Pnma SrRuO3(100) on Pnma GdScO3(100)
functional: r²SCAN+rVV10 with HSE06 band edges
remark: this method failed a lab check: a barrier's change between two metals on one substrate; 4f levels left out
Schottky barrier height for electrons: 3.62 eV
Schottky barrier height for holes: 2.66 eV

ML SnS2 in contact with Ag (111)
functional: r²SCAN+rVV10 with HSE06 band edges
remark: this method failed a lab check: a barrier's change between two contacts, against spectra
Schottky barrier height for electrons: 0.138 eV
Schottky barrier height for holes: 2.33 eV